Computed values

* Mo self-diffusion along the Σ9 (221)[1-10] symmetric tilt grain boundary in bcc Mo: RPBE (remark: the same calculation in r2SCAN missed its lab check) formation energy of the Mo vacancy 0.44 eV, formation energy of the Mo self-interstitial 0.56 eV
* surface-bound CH₃C on the (111) facet of copper, in-plane cell area 0.9 nm²: r2SCAN+rVV10//rev-vdW-DF2 (remark: at best metastable in rev-vdW-DF2) mean formation energy per adsorbate (10.0 per nm², against CH4(g) and H2(g)) 3.37 eV, mean formation energy per adsorbate (11.1 per nm², against CH4(g) and H2(g)) 3.65 eV
* CH3O adsorbed on Ir(111) precovered with 7.8 Cl per nm², 1.03 nm² cell: r2SCAN+rVV10//rev-vdW-DF2 (remark: the same calculation in rev-vdW-DF2 missed its lab check on clean surfaces; the layer rearranges into a higher form than its reference, and a lower one may exist; the search may have missed a lower arrangement of the layer) formation energy (against CH4(g), H2O(g) and H2(g)) 1.83 eV, change in adsorption energy from the clean surface (positive if weaker) 0.74 eV
* buckled-dimer p(2×2) phase of the clean Si₀.₅Ge₀.₅ (100) face, GeCl4 adsorbed, 1.22 nm² surface unit cell, gas-phase pressure of 10 Pa: transition-state theory on HSE06-D3(BJ)//r2SCAN+rVV10 (remark: not checked against measurements; one random arrangement of the alloy) log10 of the equilibrium fractional coverage by the intact molecule, ignoring reactions (250 °C) -6.0
* [Zn(CHN₄)(H₂O)₅]⁺(aq), octahedral, singlet, ligand bound by 1 ring N; ligand, in any protonation state: tetrazolate: B3LYP-D4/C-PCM with no outer waters O-H bond length of the most positive H 0.971 Å, zero-point energy 416.6 kJ/mol, coordination number of Zn 6
* gaseous PtO(OH)⁻, triplet, anion of: hydroxooxoplatinum: ωB97X-D3(BJ) Hirshfeld charge on the Pt atom -0.11 e, Hirshfeld charge on the lone O on the central Pt -0.48 e, Hirshfeld charge on the hydroxo ligand -0.41 e, Hirshfeld spin population on the Pt atom 1.06, Hirshfeld spin population on the lone O on the central Pt 0.81, Hirshfeld spin population on the hydroxo ligand 0.13
* the (21-31) twin boundary in hcp Re: r2SCAN + Landauer transport (remark: this method missed its lab check) specific resistance 1.52 fΩ m², mean electron reflection probability 63.3 %, Landauer conductance per area 0.4150 ×10¹⁵ S/m²
* reaction LuI₂(g) → LuI(g) + I(g): PBE0-D3(BJ)//ωB97X-D3(BJ) (remark: not checked against measurements) bond dissociation energy at 0 K 3.22 eV
* beta-N₄Si₃ (P6₃/m, no. 176), Fe atom occupying a Si lattice site (FeSi), charge -2, spin 2, about Cs symmetry, nucleus: Si with 4 N at 1.65 to 1.75 Å, 2.99 Å from the atom with the most spin: PBEsol on HSE06 geometries net spin on the atom (in its Voronoi cell) 0.012 electrons
* an isolated pair of neutral S and Ta atoms, lowest electronic state found, relative to the separate atoms: scalar-relativistic CCSD(T) (remark: not checked against measurements; lacks spin-orbit coupling, which matters here) interaction energy (1.6 Å apart) 3.064 eV, interaction energy (1.8 Å apart) -3.309 eV, interaction energy (2 Å apart) -5.457 eV
* Pca2₁ HfO₂, coherently strained (001) film, -2% biaxial, single ferroelectric domain, 1-axis long, 3-axis parallel to the fluorite-referenced polarization: r2SCAN (remark: not checked against measurements) piezoelectric constant e33 -0.65 C/m², piezoelectric constant e31 -1.03 C/m², piezoelectric constant e32 -1.45 C/m², piezoelectric constant e15 -0.07 C/m², piezoelectric constant e24 0.78 C/m²
* GaN, vacancy-Ge pair (VGa–GeGa), Q = 0, S = 1, ~C1: PBEsol on HSE06 geometries net spin on all the Ga atoms 0.01 electrons, net spin on all the Ge atoms 0.00 electrons, net spin on all the N atoms 1.99 electrons